## CaAl4O7 (20-1) in C2/c, Al-terminated, with 2 O beneath, from the bulk band edges
r2SCAN results
VBM depth below vacuum: 7.10 eV